Calculated properties

compound  space group  case  theory  remark  result
Mo$_{4}$S$_{7}$Te  R3m, rhombohedral  -  PET-MAD-S 1.6 (machine-learned potential)  -  lowest optical phonon at the zone centre (negative if imaginary) 100.6 cm⁻¹
GaInPAs  P3m1, trigonal  +0.8% (10$\bar{1}$0) biaxial strain  r2SCAN meta-GGA  -  lattice constant c 20.39 Å; density 4.915 g/cm³; mean distance to the nearest neighbour 2.479 Å; shortest distance from P to its first shell of neighbours 2.382 Å; longest distance from P to its first shell of neighbours 2.581 Å; strain normal to the (10-10) plane -0.499 %
AuNiRhTa  I$\bar{4}$m2, tetragonal  -  r2SCAN+rVV10  -  density of states within about 0.2 eV of the Fermi level 0.373 states/eV per atom; mean Fermi velocity 5.248 10⁵ m/s
RhPdZnGa  F-43m  -  MACE-MPA-0 (machine-learned potential)  without LO-TO splitting  highest zone-center phonon frequency 171 cm⁻¹
Re$_{2}$NbZr  P4/mmm, tetragonal  +3.38% [100]/[001] shear strain  r2SCAN meta-GGA  -  mean distance to the nearest neighbour 2.755 Å; shortest distance from Zr to its first shell of neighbours 2.817 Å; longest distance from Zr to its first shell of neighbours 2.881 Å
Sc$_{2}$CuAgSe$_{4}$  I$\bar{4}$2m, tetragonal  +0.75% uniaxial strain parallel to [001]  AM05  -  energy relative to the unstrained cell 0.086 meV/atom; uniaxial stress, positive in tension 0.168 GPa
WNa$_{2}$OCl$_{5}$  I4mm, tetragonal  -  HSE06 hybrid DFT  -  calculated band gap 0.00 eV
C$_{2}$F$_{6}$S  P2$_{1}$/m, monoclinic  at 3 gigapascals  r2SCAN+D3(BJ)  -  longest distance from F to its first shell of neighbours 1.565 Å; change in volume -14.60 %